Computed values

delta-titanium mononitride | PBEsol+DMFT at 600 K | smaller of the magnetic-ion shares of the valence and conduction band edge states in DMFT, taken as 0 when no gap exists or a wide band sets it: 0.00 %
tetragonal MnGa$_{2}$ (P4/mmm), double counting: fixed, bands: r2scan, kelvin: 600 | r2SCAN+DMFT at 600 K with a fixed double counting | smaller of the magnetic-ion shares of the valence and conduction band edge states in DMFT, taken as 0 when no gap exists or a wide band sets it: 0.00 % | site-averaged persistent magnetic moment μ_Mn in DMFT: 2.53 μB